cubic BAs, Na at an interstitial site (Na_i), defects of charge +1, ignoring scattering from mobile carriers / HSE06 (partly with r2SCAN force constants) + T-matrix and Boltzmann transport (remark: the same calculation in r2SCAN missed its lab check on dopants that give free carriers) / number density of defects degrading the 300 K lattice thermal conductivity by 10%: 4.3e+17 per cm³ / number density of defects degrading the 300 K lattice thermal conductivity by 50%: 4.8e+18 per cm³